DFT results

formula, symmetry, lab value, functional, result
VCoPt2, P4/mmm, -, r2SCAN, mass per unit volume 15.06 g/cm^3; E_hull (compound itself excluded from the hull) 30 meV/atom; E_coh per atom 5.62 eV per atom; density of states at the Fermi energy 0.69 per eV per atom
Y16Zn7PdS32, P-43m, -, r2SCANh, mass per unit volume 3.78 g/cm^3; E_hull (compound itself excluded from the hull) 89 meV/atom
NbMnGe, P-62m, -, r2SCAN, mass per unit volume 7.92 g/cm^3; E_hull (compound itself excluded from the hull) -58 meV/atom; E_coh per atom 4.94 eV per atom; density of states at the Fermi energy 0.57 per eV per atom
cubic BaZrO3, Pm-3m, density = 6.26 g/cm³ (pycnometry), r2SCAN, mass per unit volume 6.17 g/cm^3; E_hull (compound itself excluded from the hull) -52 meV/atom; E_coh per atom 6.83 eV per atom